Calculated properties

Within HISS, N on O's site in rutile GeO2 (P42/mnm) (net spin 0 μB at charge +3 and 1 μB at charge +2) (remark: it has rearranged away from the named sites; one charge is never the lowest (negative U); the same atoms are lower as another defect; a lower electronic state was found; such values missed their lab check) is found to have a reorganization energy in charge state +3, from the optimized geometry of charge state +2 of 2.61 eV.

Within r2SCAN, a Zn atom (bonded to 4 O and 1 H; to 4 O without the defect; 1.74 Å from the defect) at interstitial H (charge -1; as H on metal; nearest metals Ga at 1.7 Å, Zn at 1.7 Å, Ga at 3.0 Å, Ga at 3.1 Å and Ga at 3.2 Å) in a-Ga-Zn-O (cation ratio Ga:Zn = 5:1) (remark: not checked against measurements; a learned potential made the glass; usually not the lowest form at this charge; includes a lasting rearrangement of the glass; without the cell's charged background, about 0.2 eV higher per unit of positive charge; with the core hole its sign may differ) is found to have an initial-state Zn 1s core-level binding energy shift relative to the Zn average in the defect-free film of 0.02 eV and an initial-state ΔBE(Zn 1s) vs. the same atom without the defect of -0.36 eV.

Within r2SCAN, a Si-site vacancy close to the interface of a HfO2/SiO2 bilayer on Si(001) (SiO2/Si(001) interface 1 at the upper face of the Si, 1.7 Å deep in Si, site with Si coordination number 4) (remark: one site in one model; a nearby site is lower; a lower state of another sort isn't counted; the defect moves or rebonds away from this site; includes a wider rearrangement of the stack; the same calculation in HSE06 missed its lab check) is found to have a +1/0 CTL with respect to the VBM of Si of 0.04 eV.

Within r2SCAN+rVV10, the reaction F* + H* → HF(g) (recombinative desorption) at neighbouring atoms of two dimers in one row (Ge-F and Ge-H) on otherwise H-passivated Ge(001)-2×1 surface (lateral cell area of 2.56 nm²) is found to have a ΔE_ZPE of activation of -0.09 eV and a zero-point correction to ΔE_rxn, to the separated products of -0.02 eV.

Within optB86b-vdW on r2SCAN geometries, a Zn dopant on a Si site in RuSi (No. 221) (remark: not checked against measurements; may not be converged with the cell's size) is found to have a defect formation energy of dissolved Zn, chemical potentials fixed by bulk Zn and bulk Si of 0.24 eV.

H transfer from adsorbed SiH3Br to the Si/Ti-terminated C54-TiSi2(131) surface (unit cell with a < b < c) to give SiH2Br* and H* was studied in rev-vdW-DF2 (remark: this method missed its lab check; it probably has a faster way to split), where its forward activation barrier from the adsorbed reactant equals 0.02 eV and its transition-state energy relative to the gas-phase reactant equals -1.66 eV.

Within rev-vdW-DF2, the reaction Mo(CH2CHCH2)Cp(CO)2* → Mo(cyclo[CCHCHCHCH])(CH2CHCH2)(CO)2* + H* on Mo(321) precovered with 10.8 O per nm² (1.67 nm² cell) (remark: this method missed its lab check on clean surfaces' barriers; the barrier may be far too high, as the path may not begin at the reactant's lowest pose; any barrier to entering the layer is left out) is found to have a transition-state energy relative to the gas-phase reactant of 0.05 eV.

Within ωB97M-V/SMD//B3LYP-D4, the second intermediate in the aqueous cleavage of the Zn-O bond of Zn(OH)(H2O)2-OSn(OH)3 (a cluster model of an oxide of In, Ga, Zn or Sn, such as IGZO or ITO) by HF with H3O⁺ (3 further explicit waters, etchant at 1 mol/L, its parts already together, a path on which the metal first binds the new group; at this point: with the bond whole and a new group other than water on the metal) is found to have a Wiberg index of the Zn–F bond just formed of 0.14.

Within optB88-vdW//rev-vdW-DF2, the cyclo-C(CH3)N(CH3)SiN(CH3) adsorption structure on Ni(111) (remark: the same calculation in rev-vdW-DF2 missed its lab check) is found to have a formation energy relative to CH4(g), NH3(g), SiH4(g) and H2(g) of 2.42 eV.

Within rev-vdW-DF2, the surface reaction WF6(ad) → WF5(ad) + F(ad) on the Si termination of tetragonal WSi2(112) in the presence of preadsorbed Si (14.5 atoms per nm²) (lateral cell area: 1.24 nm²) (remark: the search may have missed a lower arrangement of the layer; the saddle is mainly another motion than the bond's breaking) is found to have a r(W···F) of the scissile bond in the transition structure of 2.23 Å, an imaginary frequency of the transition state (magnitude, rigid slab) of 51 cm^-1, a net adsorbate charge at the transition state from Bader analysis of -0.84 e and a zero-point energy correction to the forward activation energy of -0.01 eV.

A F dopant on an O site adjacent to a Nb dopant on a Zr site in monoclinic ZrO2 (charge 0, spin 1, on the O site with 3 Zr at a mean 2.09 Å, about C1 symmetry, nucleus: O with 3 Zr at 2.13 to 2.23 Å and 1 Nb at 2.20 Å, 2.2 Å from the atom with the most spin) was studied in PBEsol on HSE06 geometries, where its ¹⁷O Fermi contact term equals 1.99 MHz, its anisotropic part b of the ¹⁷O hyperfine interaction (A∥ = a_iso + 2b) equals -1.86 MHz, its ¹⁷O nuclear quadrupole coupling e²Qq/h equals -0.76 MHz and its Voronoi spin population of the atom equals 0.069 electrons.

An F atom (in F5Mo; bonded to Mo; F-Mo 1.84 Å; one of 3 alike) of reacted MoF6 (split into F5Mo (on O and Y) and F (on Y)) on clean bixbyite Y2O3(111) surface (adsorbed at an areal density of 0.52/nm²) was studied in r2SCAN+rVV10 (remark: other products may be lower), where its vertical distance above the highest heavy atom of the adsorbate-free surface equals 2.5 Å.

an As vacancy near the interface of pseudomorphic Al0.25Ga0.75As on GaAs(001) (7.8 Å into the Al0.25Ga0.75As from interface 2, at a site bonded to 1 Al + 3 Ga) was studied in HSE06 (remark: one site in one model), where its total spin magnetization in charge state -2 equals 1 μB, its shortest distance between neighbouring atoms across the vacancy, Al-Ga, charge state -2 equals 2.69 Å and its highest Hirshfeld atomic spin density, on Ga, q = -2 equals 0.28 μB.

the activated complex through which TiH3Cl and SiH4 exchange ligands in the gas phase to form TiH4 and SiH3Cl (singlet pathway) was studied in ωB97X-D3(BJ), where its absolute value of the imaginary frequency equals 197 cm^-1, its d(Ti–Si) of the additional bond between the reactants equals 2.60 Å, its bond order (Mayer) of the additional Ti···Si bonding interaction between the reactants equals 0.39, its d(Ti–H) of the additional bond between the reactants equals 2.13 Å, its bond order (Mayer) of the additional Ti···H bonding interaction between the reactants equals 0.17 and its total Hirshfeld charge of the reactant 1 fragment equals -0.07 e.

Within HSE06, a vanadium dopant on a Ga site in InGaZnO4 (No. 10) (Ga and Zn ordered in rows, charge 0, spin 1, about Cs symmetry, nucleus: In with 6 O at 2.15 to 2.21 Å, 3.63 Å from the atom with the most spin, mean of 2 alike) (remark: the isotropic part lacks core polarization) is found to have an isotropic part of the ¹¹⁵In hyperfine interaction of 25.7 MHz and an axial hyperfine parameter b for indium-115 (with A∥ = a + 2b) of 0.99 MHz.

Within PBE0-D3(BJ)//ωB97X-D3(BJ), the ligand exchange Mo(N(CH3)2)4 + AlH3 → MoH(N(CH3)2)3 + AlH2(N(CH3)2) in the gas phase (remark: not checked against measurements) is found to have an enthalpy of reaction at 298 K of -22.3 kJ/mol.

the reaction Si3H8* → SiH3SiHSiH3* + H* on Si-terminated NiSi2(111) precovered with 15.6 Ni per nm² (1.15 nm² cell) was studied in RPBE//rev-vdW-DF2 (remark: an adsorbate has partly split; it may split as it lands; the barrier may be far too high, as the path may not begin at the reactant's lowest pose), where its forward activation barrier from the adsorbed reactant equals 0.45 eV.

Within r2SCAN ΔSCF on HSE06 geometries, a Ga atom (bonded to 3 N at 1.86 to 1.87 Å; 3.2 Å from the defect's centre; 1.4 Å into the GaN from the interface at the Ga face (0001) of GaN) at an O vacancy with added 2 H (charge +4; 1.7 Å into the amorphous Al2O3 from the interface at the Ga face (0001) of GaN) in a stack of Al2O3 on GaN(0001) (remark: atoms' shifts narrowly missed their lab check; one small model of the interface; the glass has partly ordered; includes a wider rearrangement of the stack; the passivant doesn't stay bonded at the defect) is found to have a Ga 2p chemical shift relative to the same atom in the absence of the defect of 1.97 eV.

An Ir dopant on an Al site in GaAl3P4 (No. 215) (ordered phase of the alloy) was studied in r2SCAN, where its nearest-neighbour Ir–P distance, charge state +2 equals 2.28 Å, its displacement of Ir from the lattice site in charge state +2 equals 0.02 Å, its nearest-neighbour Ir–P distance, charge state +1 equals 2.30 Å and its displacement of Ir from the lattice site in charge state +1 equals 0.06 Å.

The reaction S-H* + TiCl4 → S-TiCl3* + HCl (first ligand exchange) on zb-ZnS(110) at one H2S per top-layer Zn, with 1/3 of the H2S dissociated into SH and H (lateral cell area of 1.22 nm²) was studied in ωB97M-V//r2SCAN+rVV10 (remark: r2SCAN+rVV10 missed its lab check on barriers; the reference surface relaxed to a lower form), where its activation barrier from the adsorbed state equals 0.87 eV, its relative energy of the transition state (zero = separated reactants) equals 0.17 eV, its reverse activation energy from the adsorbed products equals 0.50 eV and its ΔE‡_overall, largest rise from any state to a subsequent one, desorption step included equals 0.87 eV.

Within r2SCAN+rVV10, the band of the umbrella of CH3 bonded to C (one mode per cell) at the reacting site after the step Ru(EtCp)2 → C14H17Ru* + H* (Ru(EtCp)2 dissociates at a C-H bond of an ethyl's CH3) on Ir(111) (clean) (A_cell = 1.0 nm²) (remark: such values missed their lab check in r2SCAN+rVV10; the product may have lower forms) is found to have a harmonic frequency ω of 1377 cm^-1.

A Ti dopant on a Hf site in zircon-type HfSiO4 (spin state with total moment 1 μB for defect charge +1 and 0 μB for defect charge 0) was studied in DD-r2SCAN (remark: from an extrapolated curve; such values missed their lab check), where its reorganization energy in charge state +1, from the optimized geometry of charge state 0 equals 1.52 eV and its Huang–Rhys factor S for relaxation in charge state +1 from the geometry of charge state 0 equals 40.

Sn on Si's site next to interstitial Li in alpha-quartz SiO2 (P3221) (charge 0, spin 1/2, about C1 symmetry, nucleus: O with 1 Si at 1.59 Å and 1 Sn at 1.97 Å, 1.97 Å from the atom with the most spin) was studied in HSE06, where its ¹⁷O Fermi contact term equals -115 MHz, its anisotropic part b of the ¹⁷O hyperfine interaction (A∥ = a_iso + 2b) equals -22.4 MHz, its ¹⁷O nuclear quadrupole coupling e²Qq/h equals -4.43 MHz, its quadrupolar asymmetry parameter η_Q equals 0.70, its Voronoi spin population of the atom equals 0.138 electrons and its s-orbital spin population in the atom's PAW sphere equals 0.013 electrons.

the reaction Ru(EtCp)(dmpd)* → Ru(EtCp)* + dmpd* on Ru(10-15) precovered with 5.9 CO per nm² (1.69 nm² cell, dmpd: 2,4-dimethylpentadienyl) was studied in harmonic transition-state theory on rev-vdW-DF2 (remark: this method missed its lab check on clean surfaces' barriers; the barrier may be too high, as the path starts above the reactants' lowest state; only an estimate, as no saddle converged; may be too fast, as any rise to the separated fragments isn't counted), where its log10(k_f/s⁻¹) at 200 °C equals 6.4, its log10(k_f/s⁻¹) at 300 °C equals 7.7 and its log10(k_f/s⁻¹) at 400 °C equals 8.6.

Within HSE06 on r2SCAN+rVV10 geometries, few-layer MoS2 (N = 6) with AbA BcB CaC BcB CaC BcB stacking (stacking sequence read from the bottom up, capital letters denote anions) (remark: not checked against measurements) is found to have a wavefunction weight on layer 6 from the bottom at the valence band edge E_v of 4 %, a vacuum-aligned CBM at K (top-side vacuum reference) of -4.265 eV, a fraction of the CBM probability density in layer 1 from the bottom of 100 %, a fraction of the CBM probability density in layer 2 from the bottom of 0.00 %, a fraction of the CBM probability density in layer 3 from the bottom of 0.00 % and a fraction of the CBM probability density in layer 4 from the bottom of 0.00 %.

Within r2SCAN, a Sc dopant on a Si site adjacent to a native C interstitial in 4H-SiC (No. 186) (4H, Q = +1, Si–C bonds of 1.88–1.89 Å (4 bonds) at the Si site and 1.89 Å (4 bonds) at the C site) (remark: such values missed their lab check) is found to have a defect-induced change in the 1s binding energy of one carbon atom 4.2 Å from the center of the defect (initial-state model, relative to the perfect crystal) of 0.64 eV.

Within r2SCAN+rVV10, the reaction W-O + H2O → W-OH + H-O of one molecule with one W-O bond in WO3 in the amorphous state (W–O site (1.84 Å, chosen for a low product energy), transition state: attacked W bonded to 4 O, leaving O to 2 W, angle 122° relative to the bond) (remark: a learned potential made the glass; other bonds change too; its cells are open ones, with large voids) is found to have an imaginary frequency ν‡ with the rest of the glass network frozen of 888 cm^-1, a W···O separation of the attacked centre and the leaving atom of 2.21 Å, a W···O separation of the attacked centre and the guest molecule's O of 2.02 Å, a distance between the O of the molecule and the transferred H of 1.24 Å and a distance between the leaving O and the transferred H of 1.18 Å.

α-Ga2O3 (R-3c) containing 2.6×10²¹ cm⁻³ substitutional Ti on Ga sites (6.25% site fraction) (dopants neutral and periodically arranged, cell fixed at undoped r2SCAN, Wyckoff site symmetry 1, no SOC) was studied in TASK on r2SCAN geometries (remark: not checked against measurements; another form is close in energy, and other methods may prefer it), where its average energy above E_V of the second-lowest minority-spin Ti d-derived level in the CB equals 7.55 eV, its second-lowest minority-spin Ti d conduction-band level, bottom above the VBM equals 7.01 eV, its highest energy of the second-lowest minority-spin titanium d level in the conduction band above the valence-band top equals 8.40 eV, its filling of the second-lowest minority-spin Ti d level in the conduction band equals 0.0 % and its Ti weight of the second-lowest minority-spin Ti d state in the conduction band equals 61 %.

Interstitial Cl in NbC (Fm-3m) (most stable site, Cl takes a site of C and pushes that atom out, Cl next to 6 Nb and 6 C, host C displaced off the lattice sites, Cl taken from HCl with release of H2) was studied in r2SCAN (remark: not checked against measurements; the defect's cell may have distorted, which slightly raises its energy; the small cell strains the interstitial, raising its energy), where its solution energy without ZPE correction equals 7.61 eV and its E_sol (with ZPE) equals 7.62 eV.

Within optB88-vdW//rev-vdW-DF2, the reaction SiHCl3* → SiCl3* + H* on Si-terminated PtSi(011) (axes b < a < c) precovered with 15.8 Si per nm² (1.58 nm² cell) (remark: the same calculation in rev-vdW-DF2 missed its lab check on clean surfaces' barriers; the saddle has no imaginary mode on a rigid slab; the search may have missed a lower arrangement of the layer; the clean surface was searched harder than the layer; it binds differently on the clean surface) is found to have a coverage-induced shift of the transition-state energy from its clean-surface value, both relative to the gas phase of 0.29 eV.

An O atom (bonded to 3 In and 1 Ga at 1.85 to 2.32 Å) in a-In-Ga-O (cation ratio In:Ga = 2:1) (non-defective cell, melt-quench realization 5) was studied in LAK on r2SCAN geometries (remark: such values missed their lab check; a learned potential made the glass), where its electric quadrupole coupling constant C_Q of the O-17 nucleus equals -2.93 MHz.

the aqueous cleavage of the Si-Si bond of Si(SiH3)(OH)2-SiH3 (a cluster model of silicon) by HF (6 further explicit waters, etchant at 1 mol/L, associative path) was studied in B3LYP-D4/C-PCM (remark: this method missed its lab check; rough, as its top isn't a saddle), where its free energy difference at 25 °C between the two points that fix the ωB97M-V barrier (upper minus lower) equals 79.4 kJ/mol.